DFT results

Crystal & Case & Theory & Remark & Result \\
\hline
hydroxylated monoclinic HfO2(-111), with 2.3 terminal OH, 2.3 bridging OH and 2.3 H2O per nm² & one impact of a neutral 50 eV Ar atom, incident along the normal, aimed at a point 0.1 Å from the highest Hf atom, on a line that passes 1.78 Å from O 1.0 Å below the top and 0.10 Å from Hf 2.1 Å below the top, slab at 0 K, depths below the host's highest atom, negative above it & r2SCAN molecular dynamics & the pseudopotentials make the closest collision's repulsion too high; the total energy wasn't well conserved; one trajectory, not a mean & projectile's kinetic energy 26.8 fs into the simulation 11.91 eV; projectile's kinetic energy 34.1 fs into the simulation 20.86 eV; projectile's kinetic energy 40.6 fs into the simulation 21.24 eV; projectile's kinetic energy 47 fs into the simulation 21.30 eV; projectile's kinetic energy 53.4 fs into the simulation 21.28 eV \\
H-saturated (2×1) dimer surface of Si(100), one H per dimer atom, after 3.4 nm⁻² of H→F exchange & one impact of a neutral 25 eV Ar atom, normal incidence, impact parameter 1.44 Å to F (1.5 Å above the top) and 1.75 Å to Si (at the top), slab at 0 K, depths below the host's highest atom, negative above it & r2SCAN molecular dynamics & one trajectory, not a mean & projectile's kinetic energy 39 fs into the simulation 15.30 eV; projectile's kinetic energy 46.4 fs into the simulation 11.68 eV; projectile's kinetic energy 79.4 fs into the simulation 5.61 eV; projectile's kinetic energy 143.9 fs into the simulation 3.06 eV; projectile's kinetic energy 190.4 fs into the simulation 4.03 eV; projectile's kinetic energy 244.4 fs into the simulation 4.42 eV \\
bare Ge(100) p(2x2) slab with tilted dimers & one impact of a neutral 15 eV Ar atom, normal incidence, impact parameter 1.00 Å to Ge (1.6 Å below the top) and 1.57 Å to another Ge (3.0 Å below the top), slab at 0 K, depths below the host's highest atom, negative above it & r2SCAN molecular dynamics & one trajectory, not a mean & projectile's kinetic energy 44 fs into the simulation 5.58 eV; projectile's kinetic energy 56.1 fs into the simulation 6.63 eV; projectile's kinetic energy 79.5 fs into the simulation 5.19 eV; projectile's kinetic energy 135.7 fs into the simulation 3.35 eV; projectile's kinetic energy 180.7 fs into the simulation 3.86 eV; projectile's kinetic energy 210.6 fs into the simulation 3.94 eV \\
rearranged form of amorphous Si3N4 with F and NH & one impact of a neutral 25 eV Br atom, incident along the normal, aimed at a point 0.1 Å from the highest Si atom, on a line that passes 0.69 Å from F 0.6 Å above the top and 0.10 Å from Si 0.8 Å below the top, slab at 0 K, depths below the host's highest atom, negative above it & r2SCAN molecular dynamics & one trajectory, not a mean; a learned potential made the glass & projectile's kinetic energy 46.8 fs into the simulation 10.25 eV; projectile's kinetic energy 62.8 fs into the simulation 3.47 eV; projectile's kinetic energy 103.3 fs into the simulation 0.29 eV; projectile's kinetic energy 144.4 fs into the simulation 0.23 eV; projectile's kinetic energy 185.3 fs into the simulation 0.58 eV; projectile's kinetic energy 225.3 fs into the simulation 0.66 eV \\
GaN(0001), with three Cl for every four top Ga atoms & one impact of a neutral 25 eV Kr atom, incident along the normal, on a line that passes 1.42 Å from Cl 1.8 Å above the top and 0.16 Å from Ga 0.1 Å below the top, slab at 0 K, depths below the host's highest atom, negative above it & r2SCAN molecular dynamics & one trajectory, not a mean & projectile's kinetic energy 1.3 fs into the simulation 25.03 eV; projectile's kinetic energy 9.8 fs into the simulation 24.97 eV; projectile's kinetic energy 18.4 fs into the simulation 24.18 eV; projectile's kinetic energy 27.1 fs into the simulation 21.06 eV; projectile's kinetic energy 38.2 fs into the simulation 14.85 eV; projectile's kinetic energy 51.4 fs into the simulation 11.27 eV \\
monolayer of WS2 & one impact of a neutral 25 eV H atom, incident along the normal, on a line that passes 0.49 Å from S at the top and 1.42 Å from W 1.6 Å below the top, slab at 0 K, depths below the host's highest atom, negative above it & r2SCAN molecular dynamics & the pseudopotentials make the closest collision's repulsion too low; one trajectory, not a mean & projectile's kinetic energy 0.1 fs into the simulation 25.03 eV; projectile's kinetic energy 1 fs into the simulation 25.04 eV; projectile's kinetic energy 2 fs into the simulation 25.04 eV; projectile's kinetic energy 2.9 fs into the simulation 24.33 eV; projectile's kinetic energy 4.1 fs into the simulation 12.16 eV; projectile's kinetic energy 5.2 fs into the simulation 23.11 eV \\